* orthorhombic Ag2ZnScF7 [Imm2]: r²SCAN shifted to the HSE06 gap n∞ 1.58, optical permittivity ε_opt 2.48, index of refraction n for 589 nm light 1.59, long-wavelength birefringence 0.010, optical birefringence at 589 nm 0.010, νd 60
* orthorhombic WOF3 [P2_12_12_1]: r²SCAN+U shifted to the HSE06 gap n∞ 2.02, optical permittivity ε_opt 4.07, index of refraction n for 589 nm light 2.26, long-wavelength birefringence 0.299, optical birefringence at 589 nm 0.478, threshold energy for direct absorption of 1 per micrometer 2.03 eV
* V2Se9 [C2/c]: r²SCAN+rVV10 shifted to the HSE06 gap n∞ 3.01, optical permittivity ε_opt 9.06, index of refraction n for 589 nm light 3.67, long-wavelength birefringence 0.536, optical birefringence at 589 nm 1.240, threshold energy for direct absorption of 1 per micrometer 1.81 eV
* triclinic C20H20N4O6S2 [P-1]: r²SCAN+rVV10 shifted to the HSE06 gap n∞ 1.83, optical permittivity ε_opt 3.35, index of refraction n for 589 nm light 1.89, long-wavelength birefringence 0.449, optical birefringence at 589 nm 0.520, νd 17
* BaCaCdP2 [Cmc21]: r²SCAN+rVV10 shifted to the HSE06 gap n∞ 2.92, optical permittivity ε_opt 8.55, index of refraction n for 589 nm light 3.51, long-wavelength birefringence 0.117, optical birefringence at 589 nm 0.397, threshold energy for direct absorption of 1 per micrometer 1.78 eV
* rhombohedral Na3Co3MnO8 [R-3m]: r²SCAN+U shifted to the HSE06 gap n∞ 2.16, optical permittivity ε_opt 4.68, index of refraction n for 589 nm light 2.26, long-wavelength birefringence 0.277, optical birefringence at 589 nm 0.320, νd 17
* monoclinic KLiAgF6 [C2]: r²SCAN shifted to the HSE06 gap n∞ 1.70, optical permittivity ε_opt 2.90, index of refraction n for 589 nm light 1.82, long-wavelength birefringence 0.083, optical birefringence at 589 nm 0.170, threshold energy for direct absorption of 1 per micrometer 2.26 eV
* monoclinic YNb(PO4)2(SO4) [Cc]: r²SCAN shifted to the HSE06 gap n∞ 1.69, optical permittivity ε_opt 2.86, index of refraction n for 589 nm light 1.73, long-wavelength birefringence 0.034, optical birefringence at 589 nm 0.042, νd 25
* orthorhombic RbK2AuO2 [Pnnm]: r²SCAN shifted to the HSE06 gap n∞ 1.82, optical permittivity ε_opt 3.32, index of refraction n for 589 nm light 1.89, long-wavelength birefringence 0.088, optical birefringence at 589 nm 0.111, νd 17
* monoclinic AgBiO2 [C2/m]: r²SCAN shifted to the HSE06 gap n∞ 2.31, optical permittivity ε_opt 5.36, index of refraction n for 589 nm light 2.45, long-wavelength birefringence 0.176, optical birefringence at 589 nm 0.224, threshold energy for direct absorption of 1 per micrometer 3.26 eV
* β-indium monoselenide: r²SCAN+rVV10 shifted to the HSE06 gap n∞ 2.73, optical permittivity ε_opt 7.48, index of refraction n for 589 nm light 2.98, long-wavelength birefringence 0.175, optical birefringence at 589 nm 0.107, threshold energy for direct absorption of 1 per micrometer 1.30 eV; vs expt.: electronic permittivity = 6.7 (β, in the basal plane, 298 K, Lorentz oscillator reflectance fit)
* monoclinic Gd(OH)Se [P2_1/m]: r²SCAN shifted to the HSE06 gap n∞ 2.20, optical permittivity ε_opt 4.82, index of refraction n for 589 nm light 2.28, long-wavelength birefringence 0.230, optical birefringence at 589 nm 0.274, νd 19
* rhombohedral RbNa2SbCl6 [R3]: r²SCAN+rVV10 shifted to the HSE06 gap n∞ 1.81, optical permittivity ε_opt 3.28, index of refraction n for 589 nm light 1.87, long-wavelength birefringence 0.019, optical birefringence at 589 nm 0.025, νd 19
* monoclinic NaAg5F6 [C2/m]: r²SCAN shifted to the HSE06 gap n∞ 1.85, optical permittivity ε_opt 3.43, index of refraction n for 589 nm light 1.92, long-wavelength birefringence 0.023, optical birefringence at 589 nm 0.020, threshold energy for direct absorption of 1 per micrometer 2.82 eV
* monoclinic K2PuBr2Cl4 [C2/m]: r²SCAN+rVV10 shifted to the HSE06 gap n∞ 1.78, optical permittivity ε_opt 3.15, index of refraction n for 589 nm light 1.83, long-wavelength birefringence 0.080, optical birefringence at 589 nm 0.109, threshold energy for direct absorption of 1 per micrometer 2.62 eV
* tetragonal potassium ozonide [I4/mcm]: r²SCAN shifted to the HSE06 gap n∞ 1.56, optical permittivity ε_opt 2.44, index of refraction n for 589 nm light 1.60, long-wavelength birefringence 0.254, optical birefringence at 589 nm 0.286, νd 16
* monoclinic CuCrZrS4 [Cm]: r²SCAN shifted to the HSE06 gap n∞ 3.04, optical permittivity ε_opt 9.23, index of refraction n for 589 nm light 3.68, long-wavelength birefringence 0.221, optical birefringence at 589 nm 0.231, threshold energy for direct absorption of 1 per micrometer 1.69 eV
* 1T-ZrSe2 [P-3m1]: r²SCAN+rVV10 shifted to the HSE06 gap n∞ 3.22, optical permittivity ε_opt 10.3, index of refraction n for 589 nm light 4.59, long-wavelength birefringence 0.511, optical birefringence at 589 nm 0.832, threshold energy for direct absorption of 1 per micrometer 1.86 eV
* monoclinic RhPoBr [C2/m]: r²SCAN+rVV10 shifted to the HSE06 gap n∞ 3.47, optical permittivity ε_opt 12.0, index of refraction n for 589 nm light 4.52, long-wavelength birefringence 0.410, optical birefringence at 589 nm 0.729, threshold energy for direct absorption of 1 per micrometer 1.47 eV
* triclinic C8H9NO6 [P-1]: r²SCAN+rVV10 shifted to the HSE06 gap n∞ 1.70, optical permittivity ε_opt 2.89, index of refraction n for 589 nm light 1.74, long-wavelength birefringence 0.333, optical birefringence at 589 nm 0.372, νd 25
* monoclinic Cs3Pb2(CO3)3I [C2/m]: r²SCAN shifted to the HSE06 gap n∞ 1.76, optical permittivity ε_opt 3.11, index of refraction n for 589 nm light 1.80, long-wavelength birefringence 0.069, optical birefringence at 589 nm 0.089, νd 26
* monoclinic Na2Cu(AsO4)(CO3) [P2_1/m]: r²SCAN shifted to the HSE06 gap n∞ 1.93, optical permittivity ε_opt 3.74, index of refraction n for 589 nm light 2.24, long-wavelength birefringence 0.253, optical birefringence at 589 nm 0.491, threshold energy for direct absorption of 1 per micrometer 2.45 eV
* monoclinic C11H14N2O [C2/c]: r²SCAN+rVV10 shifted to the HSE06 gap n∞ 1.61, optical permittivity ε_opt 2.58, index of refraction n for 589 nm light 1.62, long-wavelength birefringence 0.162, optical birefringence at 589 nm 0.171, νd 58
* RbAsO2 [Pbcm]: r²SCAN shifted to the HSE06 gap n∞ 1.75, optical permittivity ε_opt 3.05, index of refraction n for 589 nm light 1.78, long-wavelength birefringence 0.113, optical birefringence at 589 nm 0.127, νd 32